DFT results

Formula  Case  Theory  Remark  Ga 1s binding energy shift in the initial-state approximation, relative to the Ga mean in the pristine film [eV]  Initial-state ΔBE(Ga 1s) vs. the same atom without the defect [eV]
low-density amorphous structure of InGaZnO4 at 5.24 grams per cubic centimetre  Ga atom (bonded to 5 O; 2.04 Å from the defect) at an O vacancy holding one H (charge +1; as H on metal; the missing O was bonded to 2 In and 1 Ga; nearest metals In at 2.0 Å, Ga at 2.0 Å, In at 2.1 Å, Ga at 3.0 Å and In at 3.5 Å)  r2SCAN meta-GGA  not checked against measurements; a learned potential made the glass; without the cell's charged background, about 0.2 eV higher per unit of positive charge; with the core hole its sign may differ  0.51  -0.08
amorphous form of Ga2O3  Ga atom (bonded to 5 O; 2.05 Å from the defect) at an O vacancy (charge 0; the missing O was bonded to 3 Ga; nearest metals Ga at 1.5 Å, Ga at 1.7 Å, Ga at 2.0 Å, Ga at 2.8 Å and Ga at 3.1 Å)  r2SCAN meta-GGA  not checked against measurements; a learned potential made the glass; with the core hole its sign may differ  0.31  0.40